Calculated properties

wurtzite gallium(III) nitride, sulfur-on-nitrogen substitution paired with a gallium vacancy (S_N–V_Ga), charge -1, spin 1/2, about C1 symmetry, nucleus: N with 3 Ga at 1.93 to 1.94 Å, with the most spin by DFT-HSE06 -> smallest-magnitude principal value of the ¹⁴N hyperfine tensor -0.81 MHz, ¹⁴N HFC principal value Aii (second largest in magnitude) -0.89 MHz, principal ¹⁴N hyperfine coupling constant of largest magnitude 117 MHz, core-polarization contribution to the ¹⁴N isotropic hyperfine coupling constant -39.9 MHz
wurtzite AlN [P63mc], Be on Al's site next to Be on Al's site, charge -1, spin 1/2, about Cs symmetry, nucleus: N with 1 Be at 1.73 Å and 3 Al at 1.88 to 1.90 Å, 3.29 Å from the atom with the most spin, mean of 2 alike by DFT-HSE06 -> smallest-magnitude principal value of the ¹⁴N hyperfine tensor 1.00 MHz, ¹⁴N HFC principal value Aii (second largest in magnitude) 1.02 MHz, principal ¹⁴N hyperfine coupling constant of largest magnitude 4.30 MHz, core-polarization contribution to the ¹⁴N isotropic hyperfine coupling constant -0.96 MHz
BN [F-43m], C on N's site next to Mg on B's site, charge +1, spin 1/2, about C1 symmetry, nucleus: N with 4 B at 1.55 to 1.58 Å, 2.39 Å from the atom with the most spin by DFT-HSE06 (remark: probably depends on the cell's size) -> smallest-magnitude principal value of the ¹⁴N hyperfine tensor 0.63 MHz, ¹⁴N HFC principal value Aii (second largest in magnitude) 0.72 MHz, principal ¹⁴N hyperfine coupling constant of largest magnitude 11.8 MHz, core-polarization contribution to the ¹⁴N isotropic hyperfine coupling constant -3.63 MHz
beta-silicon nitride, silver interstitial (Agᵢ), charge 0, spin 1/2, about C3h symmetry, nucleus: N with 3 Si at 1.74 to 1.75 Å, 2.86 Å from the atom with the most spin, mean of 6 alike by DFT-HSE06 -> smallest-magnitude principal value of the ¹⁴N hyperfine tensor 7.05 MHz, ¹⁴N HFC principal value Aii (second largest in magnitude) 7.17 MHz, principal ¹⁴N hyperfine coupling constant of largest magnitude 10.8 MHz, core-polarization contribution to the ¹⁴N isotropic hyperfine coupling constant -0.96 MHz